Simulation summary

At the r2SCAN level, L10 TaIr shows a density of 19.58 g/cm³, a cohesive energy of 8.19 eV/atom and a states at Fermi level of 0.679 per eV per atom. At the r2SCAN level, cubic Mn3Ni24Sn5 (Pm-3m, #221) shows a density of 9.29 g/cm³, an energy above competing phases of 37 meV/atom, a cohesive energy of 4.42 eV/atom and a states at Fermi level of 0.60 per eV per atom. According to r2SCAN, Sc5Ge2 (P4/mmm) has a density of 4.04 g/cm³, an energy above competing phases of 106 meV/atom, a cohesive energy of 4.58 eV/atom and a states at Fermi level of 0.57 per eV per atom. At the r2SCAN+rVV10 level, trigonal RhSbTeO6 (P-31c, #163) shows a density of 6.90 g/cm³, an energy above competing phases of 115 meV/atom and a cohesive energy of 4.30 eV/atom. At the r2SCAN level, cubic K2Sr3Si8 (P-43m, #215) shows a density of 2.46 g/cm³, an energy above competing phases of 140 meV/atom and a cohesive energy of 3.62 eV/atom. At the r2SCAN+U level, orthorhombic RbLiFe2O4 (Pna21, #33) shows a density of 3.67 g/cm³ and an energy above competing phases of 46 meV/atom. At the r2SCAN level, monoclinic Ir3O5 (C2/c, #15) shows a density of 12.32 g/cm³, an energy above competing phases of 284 meV/atom, a cohesive energy of 5.05 eV/atom and a states at Fermi level of 0.34 per eV per atom. At the r2SCAN level, trigonal Nb2Rh2B3 (P-3, #147) shows a density of 8.76 g/cm³, an energy above competing phases of 130 meV/atom, a cohesive energy of 6.61 eV/atom and a states at Fermi level of 0.35 per eV per atom. According to r2SCAN, hexagonal CaHg2O3 (P63/mcm, #193) has a density of 8.01 g/cm³, an energy above competing phases of 174 meV/atom and a cohesive energy of 3.16 eV/atom. At the r2SCAN level, MgAl2Se4 (Fd-3m) shows a density of 4.20 g/cm³, an energy above competing phases of 51 meV/atom and a cohesive energy of 3.83 eV/atom. According to r2SCAN, AgScIr2O6 (P-1) has a density of 9.18 g/cm³, an energy above competing phases of 81 meV/atom, a cohesive energy of 5.31 eV/atom and a states at Fermi level of 0.36 per eV per atom. At the r2SCAN+U level, Ru2VO5 (P1) shows a density of 6.54 g/cm³ and an energy above competing phases of 83 meV/atom. At the r2SCAN level, cubic Al3Si (Pm-3m, #221) shows a density of 2.95 g/cm³, an energy above competing phases of 155 meV/atom, a cohesive energy of 3.71 eV/atom and a states at Fermi level of 0.36 per eV per atom. According to r2SCAN, Sr2MgIn2N4 (C2/m) has a density of 5.43 g/cm³, an energy above competing phases of 71 meV/atom, a cohesive energy of 3.81 eV/atom and a states at Fermi level of 0.01 per eV per atom. According to r2SCAN, cubic Th2IrCd (Fm-3m, #225) has a density of 12.73 g/cm³, an energy above competing phases of 328 meV/atom, a cohesive energy of 5.33 eV/atom and a states at Fermi level of 1.02 per eV per atom. According to r2SCAN+rVV10, orthorhombic Zn4SnO5 (Pca21, #29) has a density of 5.73 g/cm³, an energy above competing phases of 14 meV/atom and a cohesive energy of 4.05 eV/atom.